Pt2FePd5 in I4/mmm / EAM (force field) / speed of sound (shear waves, polycrystal): 2.154 km s⁻¹ / elastic Debye temperature θ_D: 298.5 K
MgCd3HgSe5 in R3m / PBEsol / cell volume per atom: 27.9 A^3/atom
La4Ga3Si5 in Cm / r2SCAN / enthalpy of formation: -0.77 eV/atom
Tl3In5S4 in P3m1 / MS2 / DOS near E_F (about ±0.4 eV): 0.221 states/eV per atom